Computed values

optB88-vdW on rev-vdW-DF2 geometries gives an ordered monolayer of the carboxylic acid C3H6O2 (R-COOH → RCOO* + ½ H2, R = ethyl) on bare Cu(111) (3.64 molecules per nm², 1 per cell) (remark: not checked against measurements) a reaction energy per molecule (from the uncoated surface and the gas, negative if favourable) of -0.85 eV.

BEEF-vdW on rev-vdW-DF2 geometries gives an ordered monolayer of the phosphonic acid C10H6F17O3P (R-PO(OH)2 → RPO3H* + H*, R = 1H,1H,2H,2H-perfluorodecyl, H* on a surface anion) on bare ($\bar{1}$11)-oriented monoclinic HfO$_2$ surface (3.44 molecules per nm², 3 per cell) (remark: not checked against measurements) a reaction energy per molecule (from the uncoated surface and the gas, negative if favourable) of -3.31 eV.

rev-vdW-DF2 gives an ordered monolayer of the phosphonic acid C8H19O3P (R-PO(OH)2 → RPO3H* + ½ H2, R = octyl) on adsorbate-free W(110) surface (4.04 molecules per nm², 2 per cell) (remark: not checked against measurements) a reaction energy per molecule (from the uncoated surface and the gas, negative if favourable) of -3.30 eV, a reaction energy per area (from the uncoated surface and the gas, negative if favourable) of -13.4 eV/nm² and a work function of the uncoated surface of 5.12 eV.